Computed values

PBEsol on HSE06 geometries predicts that a Ca_{Ga}-H_{i} pair in monoclinic Ga2O3 (charge +1, spin 1/2, on the Ga site with 6 O at a mean 2.00 Å, about C1 symmetry, nucleus: Ga with 6 O at 1.94 to 2.07 Å, 4.39 Å from the atom with the most spin) has a ⁶⁹Ga quadrupole coupling constant of 12.4 MHz and a spin density integrated over the atom's Voronoi cell of 0.000 electrons.